Q: What does LAK give for Sc3RuAg2 (P4/mmm) (+1% uniaxial strain along [001])?
A: The N(E) within ~0.2 eV of EF is 0.640 states/eV per atom, the strain energy per atom is 0.556 meV per atom and the tension-positive uniaxial stress is 0.701 GPa.

Q: What does HSE12s give for NiCdGa (Amm2)?
A: The volume is 17.0 A^3/atom.

Q: What does r²SCAN+D3(BJ) give for GaAl4BAs6 (Cm)?
A: The E_form is -0.39 eV/atom.

Task: estimate the r²SCAN+D4 result for GaAlP2 (Pmm2).
Answer: volume 20.2 A^3/atom

Q: What does WC give for KSrNb2O6 (P4/mmm)?
A: The volume is 12.9 A^3/atom.

Q: What does PET-OMat-S+D3(BJ) (machine-learned potential) give for CuF3 (C2/m) (-2.4% biaxial strain in the (001) plane)?
A: The strain energy per atom is 5.884 meV per atom and the mean biaxial stress (tension positive) is -3.159 GPa.

Task: estimate the MN12-SX result for Ca2LaNbO6 (I4/m).
Answer: calculated band gap 4.73 eV

Task: estimate the r2SCAN result for Mg2LaZn4 (I4/mmm).
Answer: volume 19.3 A^3/atom